Calculated properties

AuGaTe3 [P-1], (010) surface, 12.8 Å film; HISS; computed E_gap: 0.48 eV
Rh2ZnGe [P4/mmm], (110) surface, 8.5 Å film; HSEsol; computed E_gap: 0.00 eV